First-principles data

DFT-PBEsol gives the (11-20) rhombohedral ordered ZnS0.75Te0.25 surface [R3m, no. 160] (d_slab = 7.8 Å) a surface energy γ of 0.34 J m⁻². PBEsol+SOC predicts that the (0001) α-Co surface [P63/mmc, no. 194] (d_slab = 6.0 Å) has a surface energy γ of 2.57 J m⁻². In experiments on Co (β (HCP), P63/mmc), the mean surface energy is 2.1 J/m². r²SCAN+SOC gives the (110) monoclinic Rb2Te5 surface [C2/m, no. 12] (d_slab = 6.7 Å) (remark: doubtful: it includes the strain energy of another functional's geometry) a surface energy γ of 0.14 J m⁻². DFT-r2SCAN gives the (100) surface of ZrInTe [I4/mmm] (6.0 Å film) a surface energy γ of 1.02 J m⁻². DFT-PBEsol gives the (101) tetragonal Y5Zn surface [P4/mmm, no. 123] (d_slab = 10.2 Å) a surface energy γ of 1.25 J m⁻². PET-OMat-S (machine-learned potential) gives the (11-20) surface of HfZrN [P3m1] (4.8 Å film) a surface energy γ of 1.91 J m⁻². DFT-PBEsol predicts that the (101) surface of Ti5RhSb2 [I4/mcm] (4.6 Å film) has a surface energy γ of 1.60 J m⁻². DFT (LDA) predicts that the (11-20) surface of TiPtGa [P63/mmc] (8.7 Å film) (remark: doubtful: it includes the strain energy of another functional's geometry) has a surface energy γ of 2.17 J m⁻². DFT-PBEsol predicts that the (110) tetragonal Y5PdIn4 surface [P4/mmm, no. 123] (d_slab = 5.0 Å) has a surface energy γ of 1.01 J m⁻². vdW-DF-cx gives the (001) cubic IrSbTe surface [P213, no. 198] (d_slab = 6.4 Å) (remark: doubtful: it includes the strain energy of another functional's geometry) a surface energy γ of 1.22 J m⁻². MEAM (force field) gives the (11-20) rhombohedral Co3Cu5 surface [R-3m, no. 166] (d_slab = 3.7 Å) a surface energy γ of 1.63 J m⁻². MACE-MPA-0 (machine-learned potential) predicts that the (110) tetragonal Mn2Fe3Pt2Ni3 surface [P4mm, no. 99] (d_slab = 7.3 Å) (remark: not the ground state) has a surface energy γ of 1.97 J m⁻².